Simulation summary

At the r²SCAN+rVV10 level, the reaction Si-O + HCl → Si-Cl + H-O of one molecule with one Si-O bond in La2Si2O7 with an amorphous structure (activated complex, typical bond of 1.69 Å, Si bonded to 4 O, leaving O to 2 Si and 1 La at 90° and 135° to it) (remark: a learned potential made the glass; other bonds change too; the highest of 3 saddles; leaves out any barrier to the bond's final parting) shows a Bader effective charge of the Si being attacked of 3.21 e, a partial charge (Bader) on the leaving O of -1.64 e, a Bader charge on the Cl atom of the molecule of -0.36 e and a Bader charge q(H) of the transferred atom of 0.36 e.